First-principles data

Si: the Si(001) surface with 2 N and 2 H added, structure f78387
functional: PBEsol
energy difference ΔE with respect to the starting configuration: -1.76 eV